DFT results

Calculations on a pair made of N-site P and Ga-site Cd in alpha-gallium(III) nitride (charge 0, spin 1/2, about Cs symmetry, nucleus: Ga with 4 N at 1.92 to 1.96 Å, 5.04 Å from the atom with the most spin, mean of 2 alike) with HSE06 (remark: rough, as it's sensitive to the k-mesh; the isotropic part lacks core polarization) yield an isotropic ⁶⁹Ga hyperfine coupling a of -11.3 MHz and an axial ⁶⁹Ga hyperfine coupling b (A∥ = a + 2b) of 1.72 MHz. Calculations on a pair made of Ga-site Sn and As-site N in zinc-blende gallium(III) arsenide [#216] (charge 0, spin 1/2, about C3v symmetry, nucleus: Ga with 4 As at 2.45 to 2.46 Å, 6.47 Å from the atom with the most spin, mean of 3 alike) with r2SCAN on HSE06 geometries (remark: a mean over unlike nuclei or directions; the isotropic part lacks core polarization; in a test radical the isotropic part was over 25% off the all-electron value) yield an isotropic ⁶⁹Ga hyperfine coupling a of 84.2 MHz and an axial ⁶⁹Ga hyperfine coupling b (A∥ = a + 2b) of 4.41 MHz. Calculations on a pair made of a P monovacancy and Ga-site Cd in zinc-blende gallium(III) phosphide [#216] (charge +1, spin 1/2, about Cs symmetry, nucleus: Ga with 4 P at 2.36 to 2.39 Å, 3.68 Å from the atom with the most spin, mean of 2 alike, the higher in isotropic coupling's size of 2 such) with DD-PBE0 on HSE06 geometries (remark: this charge is never the stable one; the isotropic part lacks core polarization) yield an isotropic ⁶⁹Ga hyperfine coupling a of 26.7 MHz and an axial ⁶⁹Ga hyperfine coupling b (A∥ = a + 2b) of 1.90 MHz. With r2SCAN on HSE06 geometries, we obtain for Ga on Si's site next to Te on Si's site in diamond cubic Si [Fd-3m] (charge 0, spin 1/2, about C3v symmetry, nucleus: Ga with 3 Si at 2.37 Å and 1 Te at 2.72 Å, part of the defect, 4.32 Å from the atom with the most spin) (remark: the cell is far too small for this state; sensitive to the k-mesh; the isotropic part lacks core polarization; in a test radical the isotropic part was over 25% off the all-electron value) an isotropic ⁶⁹Ga hyperfine coupling a of 17.7 MHz and an axial ⁶⁹Ga hyperfine coupling b (A∥ = a + 2b) of 3.44 MHz.